With r²SCAN, we obtain for Rh2CrSi (space group Cmcm) a DOS at E$_F$ of 0.45 per eV per atom.